[PBEsol] AgCu₃O₂ (R-3m) (remark: without LO-TO splitting): ω_max(Γ) = 626 1/cm
[PBEsol] SrTiNi₂Sb₂ (R3m): E_f = -0.6 eV/atom
[PBE] WVO₄ (Cmmm), +1% axial strain along [010] at fixed cross-section: magnetic moment per atom = 0.4 Bohr magnetons per atom
[PBEsol] HfSnO₄ (Pmma), (100) in-plane biaxial strain of -4.5%, no out-of-plane cell relaxation: directionally averaged hole effective mass (harmonic mean) = 3.521 m0, strain energy per atom = 75.50 meV atom⁻¹, average in-plane stress (tensile positive) = -14.35 GPa
[PBEsol] Cd3HgTe4 (P3m1): cell length a = 4.591 Å, lattice constant c = 30.10 Å, mass per unit volume = 6.336 g/cm³, average nearest-neighbor distance = 2.814 Å, min. Te–1NN distance = 2.812 Å, distance from Te to its farthest first-shell neighbor = 2.825 Å
[SevenNet-0 (machine-learned potential)] ordered Ga₀.₅Al₀.₅N (P3m1), biaxial ε_∥ = -1%, (0001) plane: strain energy per atom = 2.949 meV atom⁻¹, average in-plane stress (tensile positive) = -4.303 GPa
[GFN1-xTB (tight binding)] Ti₂ZrMoS₈ (C2/m): lowest zone-center optical phonon frequency (negative if imaginary) = -79.56 1/cm
[HSE03] Na2TiWO6 (R3), -1.5% uniaxial strain along [11-20]: calculated minimum direct energy gap = 3.146 eV
[AM05] ScV2N2Br (P-6m2): E_f = -1.1 eV/atom
[MACE-MPA-0 (machine-learned potential)] ordered GaP₀.₅As₀.₅ (Pmc2₁), +2.4% [010] uniaxial strain: mean atomic volume = 23 A^3/atom
[PBE+rVV10L] SnV₃Ge₄ (P-43m): density of states N(E) averaged over approximately E_F ± 0.2 eV = 1.042 states/eV per atom, electron spin polarization in an energy window around E_F = 88.96 %, maximum local spin moment = 1.014 μB
[r2SCAN] ZrSnSe4 (Cmmm), at 6 GPa: mean atomic volume = 25 A^3/atom